Simulation summary

DD-PBE0 on HSE06 geometries run on A-La₂O₃, Zn substituting for La (Zn_{La}), charge +1, spin 1, about Cs symmetry, nucleus: La with 7 O at 2.30 to 2.70 Å, 2.7 Å from the atom with the most spin, mean of 2 alike (remark: a lower, rearranged state exists; the isotropic part lacks core polarization) finished: isotropic HFCC for lanthanum-139 = -5.99 MHz, lanthanum-139 axial hyperfine parameter b (with A∥ = a + 2b) = 12.8 MHz
HSE06 run on ZrHfO₄ in Pc, La–Si complex (La_{Hf}–Si_{Hf}), polar orthorhombic phase, Hf and Zr in alternate (001) planes, charge 0, spin 1/2, about C1 symmetry, nucleus: La with 8 O at 2.32 to 2.91 Å, part of the defect, 4.56 Å from the atom with the most spin (remark: a lower, rearranged state exists; the isotropic part lacks core polarization) finished: isotropic HFCC for lanthanum-139 = 28.5 MHz, lanthanum-139 axial hyperfine parameter b (with A∥ = a + 2b) = 8.81 MHz